Calculated properties

1. Mo3ReS6Se2 (P3m1), +1.5% shear strain between [1-100] and [11-20]: LDA density of states N(E) averaged over approximately E_F ± 0.4 eV 0.242 states/eV per atom
2. wurtzite AlP (P63mc), +3% uniaxial strain along [1-100]: r2SCAN+D3(BJ)-ATM static ε_r 9.7; vs expt.: unstrained AlP (zincblende, F-43m): static permittivity = 9.8 (298 K)
3. ReSSe (R3m): optB88-vdW density of states N(E) averaged over approximately E_F ± 0.2 eV 0.927 states/eV per atom, average Fermi velocity 2.577 10⁵ m/s, polycrystalline shear modulus in the Voigt-Reuss-Hill approximation 20.23 GPa, Young's modulus (Voigt–Reuss–Hill average) 52.36 GPa, c11 88.34 GPa, c12 12.49 GPa
4. CdZnS2 (P3m1), +4.5% biaxial strain in the (0001) plane, other dimensions held: HSE06@PBE calculated E_g 2.05 eV
5. Pb3SnS4 (P4/mmm), +2.4% biaxial strain in the (110) plane: optB88-vdW calculated E_g 0.18 eV
6. wurtzite MgTe, -2.4% biaxial strain in the (0001) plane: r2SCAN+D3(BJ) total energy per atom referenced to zero strain 8.437 meV per atom, mean in-plane stress σ_∥ (positive = tensile) -1.708 GPa
7. TiZrMo4N6 (P3m1): MACE-MPA-0 (machine-learned potential) incompressibility 325 GPa
8. cubic perovskite CsCdF3 (Pm-3m), +3.6% uniaxial strain along [001], other dimensions held: PBE+D3 (remark: doubtful) directional harmonic mean hole mass ⟨1/m_h*⟩⁻¹ 1.162 m₀